| Crystal | System | Theory | Remark | Result |
|---|---|---|---|---|
| ZrGeO4(112) (I41/a) covered by CaMg2N2(0001) (P-3m1) | - | r²SCAN+rVV10 | - | interface separation energy 2.31 J/m2; shortest nearest-neighbor distance across the interface 1.86 Å; interfacial dipole energy -2.91 eV |
| Ga in place of Ge or Si at the interface of NiSi0.5Ge0.5(010) on Si0.5Ge0.5(001) | 0.81×10¹⁴ per cm² | r²SCAN | an idealized interface; this method failed its lab check | energy of segregation to the interface from within Si0.5Ge0.5 -0.79 eV; energy of segregation to the interface from within NiSi0.5Ge0.5 0.00 eV |
| Si(001)/La5Si3 interface, with Ir segregated at the interface | - | r²SCAN with HSE06 band edges | this method failed its lab check | Schottky barrier height for electrons 0.44 eV; Schottky barrier height for holes 0.68 eV |
| Sr3Nb on top of HfO2 | - | r²SCAN | a learned potential made the glass | metal work function after separation from the dielectric 2.646 eV |